First-principles data

| compound | space group | theory | result |
|---|---|---|---|
| CuP2 | Pna21 | r2SCAN | imaginary part of the interband dielectric function at 0.5 eV 42; imaginary part of the interband dielectric function at 0.75 eV 25; imaginary part of the interband dielectric function at 1 eV 20; imaginary part of the interband dielectric function at 1.25 eV 17; imaginary part of the interband dielectric function at 1.5 eV 13; imaginary part of the interband dielectric function at 2 eV 9.5 |
| La8As3Se5 | R-3m | r2SCAN+rVV10 | imaginary part of the interband dielectric function at 0.5 eV 6.1; imaginary part of the interband dielectric function at 0.75 eV 1.5; imaginary part of the interband dielectric function at 1 eV 0.67; imaginary part of the interband dielectric function at 1.25 eV 0.54; imaginary part of the interband dielectric function at 1.5 eV 0.56; imaginary part of the interband dielectric function at 2 eV 1.3 |
| MgNiIn4 | Cmcm | r2SCAN | imaginary part of the interband dielectric function at 3 eV 14; imaginary part of the interband dielectric function at 5 eV 3.5 |
| ScPt4Zn3 | I4/mmm | r2SCAN | imaginary part of the interband dielectric function at 0.5 eV 31; imaginary part of the interband dielectric function at 0.75 eV 42; imaginary part of the interband dielectric function at 1 eV 39; imaginary part of the interband dielectric function at 1.25 eV 36; imaginary part of the interband dielectric function at 1.5 eV 33; imaginary part of the interband dielectric function at 2 eV 23 |
| Sc2RhAl | Fm-3m | r2SCAN | imaginary part of the interband dielectric function at 0.5 eV 44; imaginary part of the interband dielectric function at 0.75 eV 60; imaginary part of the interband dielectric function at 1 eV 33; imaginary part of the interband dielectric function at 1.25 eV 15; imaginary part of the interband dielectric function at 1.5 eV 9.3; imaginary part of the interband dielectric function at 2 eV 6.3 |
| LaAgSb2 | P4/nmm | r2SCAN+rVV10 | imaginary part of the interband dielectric function at 0.5 eV 19; imaginary part of the interband dielectric function at 0.75 eV 15; imaginary part of the interband dielectric function at 1 eV 11; imaginary part of the interband dielectric function at 1.25 eV 9.6; imaginary part of the interband dielectric function at 1.5 eV 12; imaginary part of the interband dielectric function at 2 eV 13 |
| ScZr2Sb2 | P4/mbm | r2SCAN | imaginary part of the interband dielectric function at 0.5 eV 34; imaginary part of the interband dielectric function at 0.75 eV 37; imaginary part of the interband dielectric function at 1 eV 34; imaginary part of the interband dielectric function at 1.25 eV 28; imaginary part of the interband dielectric function at 1.5 eV 25; imaginary part of the interband dielectric function at 2 eV 19 |
| MgPt3Ga2 | P6/mmm | r2SCAN | imaginary part of the interband dielectric function at 0.5 eV 64; imaginary part of the interband dielectric function at 0.75 eV 31; imaginary part of the interband dielectric function at 1 eV 20; imaginary part of the interband dielectric function at 1.25 eV 20; imaginary part of the interband dielectric function at 1.5 eV 16; imaginary part of the interband dielectric function at 2 eV 11 |
| Cu5Ag4 | I4/mmm | r2SCAN | imaginary part of the interband dielectric function at 3 eV 4.0; imaginary part of the interband dielectric function at 5 eV 4.7 |
| HfIrPdAl | F-43m | r2SCAN | imaginary part of the interband dielectric function at 0.5 eV 43; imaginary part of the interband dielectric function at 0.75 eV 54; imaginary part of the interband dielectric function at 1 eV 37; imaginary part of the interband dielectric function at 1.25 eV 15; imaginary part of the interband dielectric function at 1.5 eV 9.8; imaginary part of the interband dielectric function at 2 eV 12 |
| HfZr2PdCu2Al3 | Amm2 | r2SCAN | imaginary part of the interband dielectric function at 3 eV 13; imaginary part of the interband dielectric function at 5 eV 9.1 |
| ScTa4C5 | R-3m | r2SCAN | imaginary part of the interband dielectric function at 3 eV 9.1; imaginary part of the interband dielectric function at 5 eV 13 |
| ScAg2Au | I-4m2 | r2SCAN | imaginary part of the interband dielectric function at 0.5 eV 59; imaginary part of the interband dielectric function at 0.75 eV 55; imaginary part of the interband dielectric function at 1 eV 38; imaginary part of the interband dielectric function at 1.25 eV 15; imaginary part of the interband dielectric function at 1.5 eV 11; imaginary part of the interband dielectric function at 2 eV 10 |
| Ca5Al9 | R-3m | r2SCAN | imaginary part of the interband dielectric function at 0.5 eV 54; imaginary part of the interband dielectric function at 0.75 eV 49; imaginary part of the interband dielectric function at 1 eV 41; imaginary part of the interband dielectric function at 1.25 eV 27; imaginary part of the interband dielectric function at 1.5 eV 22; imaginary part of the interband dielectric function at 2 eV 22 |
| Pd5Sb | C2/m | r2SCAN | imaginary part of the interband dielectric function at 0.5 eV 75; imaginary part of the interband dielectric function at 0.75 eV 59; imaginary part of the interband dielectric function at 1 eV 48; imaginary part of the interband dielectric function at 1.25 eV 37; imaginary part of the interband dielectric function at 1.5 eV 28; imaginary part of the interband dielectric function at 2 eV 19 |
| AuGeTe3 | C2/m | r2SCAN+rVV10 | imaginary part of the interband dielectric function at 3 eV 8.8; imaginary part of the interband dielectric function at 5 eV 9.0 |
| Li4Ba3Sb4 | Immm | r2SCAN+rVV10 | imaginary part of the interband dielectric function at 3 eV 14; imaginary part of the interband dielectric function at 5 eV 7.9 |
| CaCuAs2 | Pnma | r2SCAN | imaginary part of the interband dielectric function at 3 eV 12; imaginary part of the interband dielectric function at 5 eV 8.3 |
| Li4Sr3Sb4 | Immm | r2SCAN+rVV10 | imaginary part of the interband dielectric function at 0.5 eV 0.88; imaginary part of the interband dielectric function at 0.75 eV 0.71; imaginary part of the interband dielectric function at 1 eV 1.5; imaginary part of the interband dielectric function at 1.25 eV 1.5; imaginary part of the interband dielectric function at 1.5 eV 2.2; imaginary part of the interband dielectric function at 2 eV 3.2 |
| LiMoFeAl | F-43m | r2SCAN | imaginary part of the interband dielectric function at 3 eV 18; imaginary part of the interband dielectric function at 5 eV 6.6 |
| CoAgZn2 | P4/mmm | r2SCAN | imaginary part of the interband dielectric function at 0.5 eV 27; imaginary part of the interband dielectric function at 0.75 eV 17; imaginary part of the interband dielectric function at 1 eV 21; imaginary part of the interband dielectric function at 1.25 eV 29; imaginary part of the interband dielectric function at 1.5 eV 36; imaginary part of the interband dielectric function at 2 eV 22 |
| Sr4InGa2 | R-3m | r2SCAN | imaginary part of the interband dielectric function at 3 eV 4.9; imaginary part of the interband dielectric function at 5 eV 4.3 |
| YRhB4 | Pbam | r2SCAN | imaginary part of the interband dielectric function at 3 eV 14; imaginary part of the interband dielectric function at 5 eV 9.4 |
| Ba4Pt3Ga | Pmm2 | r2SCAN | imaginary part of the interband dielectric function at 0.5 eV 35; imaginary part of the interband dielectric function at 0.75 eV 21; imaginary part of the interband dielectric function at 1 eV 16; imaginary part of the interband dielectric function at 1.25 eV 13; imaginary part of the interband dielectric function at 1.5 eV 14; imaginary part of the interband dielectric function at 2 eV 14 |